Simulation summary

Formula; System; Theory; Remark; Result
CCHCH(O)CHCH ring adsorbed on Mo(321); -; optB88-vdW//rev-vdW-DF2; the same calculation in rev-vdW-DF2 missed its lab check; E_f [H₂O(g)/CH₄(g)/H₂(g) reference] 3.88 eV
CHC(C)NH2 adsorbed on Co(0001); -; r2SCAN+rVV10//rev-vdW-DF2; the same calculation in rev-vdW-DF2 missed its lab check; E_f [CH₄(g)/NH₃(g)/H₂(g) reference] 4.46 eV
Cl_O in amorphous In-Ga oxide (In:Ga = 3:1); at an O site originally bonded to Ga at 1.89 Å, Ga at 1.98 Å, In at 2.15 Å, In at 2.45 Å, Fermi level at the conduction band minimum, against ½Cl2 and ½O2; DFT (r2SCAN); "a learned potential made the glass; not checked against measurements; one site in one model; in a larger cell the conduction band may take its electrons; the ion has left its site, so it's more like an interstitial near a neutral vacancy; includes a lasting rearrangement of the glass"; E^f (q = -1) 5.33 eV
N on O's site in amorphous In-Ga-Zn oxide (In:Ga:Zn = 2:1:3); at an O site originally bonded to Ga at 1.89 Å, In at 2.09 Å, In at 2.19 Å, Fermi level at the conduction band minimum, against ½N2 and ½O2; HISS; "a learned potential made the glass; not checked against measurements, and a related check on crystals missed; a single hole may be bound too weakly; one site in one model; may include the glass's own relaxation"; E^f (q = 0) 4.50 eV
an O vacancy near the interface of amorphous HfO2 on amorphous InGaZn4O7; 0.8 Å into the amorphous HfO2 from interface 2, at a site bonded to 3 Hf, Fermi level at the VBM of amorphous InGaZn4O7, against O2 molecules; HISS; "one site in one model; the defect moves or rebonds away from this site; not converged with the cell's size; a lower structure may be missing; not checked against measurements"; defect formation energy E_f for q = +2 -3.05 eV
C(CH₂CH₃)CH₂CH₂CH₂CHCH ring adsorbed on Ru(0001); -; optB88-vdW//rev-vdW-DF2; the same calculation in rev-vdW-DF2 missed its lab check; ΔEf [CH₄(g)/H₂(g) reference] 4.85 eV
an interstitial N2 molecule in amorphous In-Zn oxide (In:Zn = 1:2); at a site beside a void where it rests at charge 0 as an N2 molecule, with N bonded to In at 2.40 Å, and N bonded to Zn at 2.35 Å, Fermi level at the conduction band minimum, against N2 gas; DD-PBE0; "a learned potential made the glass; not checked against measurements; without dispersion; one site in one model"; E^f (q = 0) 1.62 eV
O-site N dopant in amorphous InGaZnO (In/Ga/Zn = 2/1/1); at an O site originally bonded to Ga at 1.84 Å, Zn at 1.86 Å, In at 2.14 Å, Fermi level at the conduction band minimum, against ½N2 and ½O2; DD-PBE0; "a learned potential made the glass; not checked against measurements, and a related check on crystals missed; a single hole may be bound too weakly; one site in one model"; E^f (q = 0) 4.60 eV
an O vacancy holding one H in amorphous In-Ga-Zn oxide (In:Ga:Zn = 1:1:2); mean over 3 sites with 1 Ga + 2 Zn around the site, Fermi level at the conduction band minimum, against ½O2 and ½H2; hybrid DFT (HSE06); "a learned potential made the glass; not checked against measurements; some of its traps are shallow in r2SCAN, and may ionise in a larger cell"; E^f (q = -1) 4.77 eV
fluorine interstitial defect in amorphous In-Ga-Zn oxide of metal composition In:Ga:Zn = 1:4:1; at a site where it rests at charge -1 as a fluoride ion, with F bonded to Ga at 2.02 Å, In at 2.11 Å, Fermi level at the conduction band minimum, against ½F2; DD-PBE0; "a learned potential made the glass; not checked against measurements; one site in one model"; E^f (q = -1) -4.03 eV
CH3NH adsorbed on Hf/N-terminated HfN(100); -; r2SCAN+rVV10//rev-vdW-DF2; "the same calculation in rev-vdW-DF2 missed its lab check; the program warned about an electronic state"; E_f [CH₄(g)/NH₃(g)/H₂(g) reference] -0.25 eV
NH₂NH on acac-precovered Rh(111) (1.9 acac/nm²); 1.57 nm² cell, acac: acetylacetonate; RPBE//rev-vdW-DF2; the same calculation in rev-vdW-DF2 missed its lab check on clean surfaces; ΔEf [NH₃(g)/H₂(g) reference] 1.63 eV
N_O in amorphous Ga-Zn oxide (Ga:Zn = 1:1); at an O site originally bonded to Ga at 1.92 Å, Ga at 1.96 Å, Zn at 2.00 Å, Zn at 2.21 Å, Fermi level at the conduction band minimum, against ½N2 and ½O2; DFT (r2SCAN); "a learned potential made the glass; not checked against measurements, and a related check on crystals missed; one site in one model; the holes would rather be in the valence band"; E^f (q = +1) 6.54 eV
CH₃C(O)CC(CH₃)O adsorbate on Ir(111); -; RPBE//rev-vdW-DF2; the same calculation in rev-vdW-DF2 missed its lab check; E_f [CH₄(g)/H₂O(g)/H₂(g) reference] 6.55 eV
F on O's site in amorphous InGaZnO4 of low density (4.75 g/cm³); at an O site originally bonded to Ga at 1.88 Å, In at 2.10 Å, In at 2.22 Å, Zn at 2.47 Å, Fermi level at the conduction band minimum, against ½F2 and ½O2; hybrid DFT (HSE06); "a learned potential made the glass; not checked against measurements; one site in one model; may include the glass's own relaxation"; "E^f (q = +1) -0.53 eV; E^f (q = -1) 0.17 eV"
SiCH3 adsorbed on Si-terminated hexagonal MoSi2(10-11); -; RPBE//rev-vdW-DF2; the same calculation in rev-vdW-DF2 missed its lab check; E_f [CH₄(g)/SiH₄(g)/H₂(g) reference] -0.22 eV
CH₃C(CH₃)N adsorbate on Cu(111); -; optB88-vdW//rev-vdW-DF2; the same calculation in rev-vdW-DF2 missed its lab check; E_f [CH₄(g)/NH₃(g)/H₂(g) reference] 2.47 eV
CCHCO adsorbed on Ni(111); -; rev-vdW-DF2; this method missed its lab check; E_f [CH₄(g)/H₂O(g)/H₂(g) reference] 4.24 eV
CHOH adsorbed on Si-terminated TaSi2(10-12); -; r2SCAN+rVV10//rev-vdW-DF2; "the same calculation in rev-vdW-DF2 missed its lab check; the surface itself rearranges"; E_f [CH₄(g)/H₂O(g)/H₂(g) reference] 1.50 eV
chain-C6 adsorbed on Si-terminated C54-TiSi2(111); chain-C6: a chain of bare carbon atoms; r2SCAN+rVV10//rev-vdW-DF2; "the same calculation in rev-vdW-DF2 missed its lab check; the surface itself rearranges"; ΔEf [CH₄(g)/H₂(g) reference] 11.24 eV
CH₃CH₂C adsorbed on Ru/Si-terminated CsCl-type RuSi(110); -; r2SCAN+rVV10//rev-vdW-DF2; the same calculation in rev-vdW-DF2 missed its lab check; ΔEf [CH₄(g)/H₂(g) reference] 2.75 eV
BO adsorbate on W(110); -; RPBE//rev-vdW-DF2; the same calculation in rev-vdW-DF2 missed its lab check; E_f [BH₃(g)/H₂O(g)/H₂(g) reference] -2.08 eV
interstitial H near the Si₀.₅Ge₀.₅/Si(001) interface, with the Si₀.₅Ge₀.₅ pseudomorphic; 8.1 Å into the Si0.5Ge0.5 from interface 1, bonded to 1 Ge + 1 Si at charge +1, bonded to 1 Si at charge -1, Fermi level at the VBM of Si0.5Ge0.5, against H2 molecules; hybrid DFT (HSE06); "one site in one model; not checked against measurements"; "defect formation energy E_f for q = +1 1.33 eV; defect formation energy E_f for q = 0 1.89 eV; defect formation energy E_f for q = -1 1.84 eV"
CCC adsorbed on Si-terminated CoSi2(111); -; rev-vdW-DF2; "this method missed its lab check; the surface itself rearranges"; ΔEf [CH₄(g)/H₂(g) reference] 6.39 eV